Computed values

When B2 Cr1 V1 (space group Amm2) (under 5 GPa) is calculated with HSE12s, the computed band gap is 0.00 eV.
When Y3TiO (space group Pm-3m) is calculated with PBEsol+SOC, the computed band gap is 0.00 eV.